Within DFT-PBEsol, SrCl<sub>4</sub> in P-1, triclinic is found to have an ε(0) of 9.3.

Within DFT-PBEsol, ordered Sr<sub>0.5</sub>Ca<sub>1.5</sub>AuO<sub>2</sub>Cl in Pm, monoclinic is found to have an ε(0) of 9.2.

Li4Si2TeSe4S in Cm was studied in DFT-PBEsol, where its ε(0) equals 8.0.

Within DFT-PBEsol, Mg<sub>2</sub>ZnS<sub>2</sub>Se in Cmc2<sub>1</sub>, orthorhombic is found to have an ε(0) of 7.7.

Na<sub>2</sub>PbGeCl<sub>6</sub> in R3, rhombohedral was studied in DFT-PBEsol (remark: doubtful), where its ε(0) equals 27.9.

Within DFT-PBEsol, ordered KAlSe<sub>0.5</sub>S<sub>0.5</sub>Te in C2, monoclinic is found to have an ε(0) of 9.1.

Within DFT-PBEsol, ordered Mg<sub>0.25</sub>Cd<sub>0.25</sub>Zn<sub>0.5</sub>S in I-42m, tetragonal is found to have an ε(0) of 8.6.

Pb2Bi2AsPO10 in P1 was studied in DFT-PBEsol, where its ε(0) equals 21.7.

Within r2SCAN+D3(BJ)-ATM, MgZn3Se2Te2 in Cm (remark: doubtful) is found to have an ε(0) of 9.6.

KCuH2 in I-42d was studied in DFT-PBEsol, where its ε(0) equals 10.0.

ordered Mg<sub>0.5</sub>Cd<sub>0.5</sub>S<sub>0.5</sub>Te<sub>0.25</sub>Se<sub>0.25</sub> in Pm, monoclinic was studied in DFT-PBEsol (remark: doubtful), where its ε(0) equals 8.9.

Sr<sub>6</sub>HfO<sub>8</sub> in Fm-3m, cubic was studied in DFT-PBEsol, where its ε(0) equals 14.3.

Sr<sub>2</sub>ScO<sub>3</sub>Cl in P4/nmm, tetragonal was studied in DFT-PBEsol, where its ε(0) equals 34.8.

Ag<sub>2</sub>In<sub>2</sub>GeO<sub>6</sub> in C2/m, monoclinic was studied in DFT-PBEsol (remark: doubtful), where its ε(0) equals 8.4.

Sc<sub>2</sub>ZnO<sub>4</sub> spinel was studied in DFT-PBEsol, where its ε(0) equals 16.9.

CaHOAt in C2/m was studied in DFT-PBEsol, where its ε(0) equals 9.1.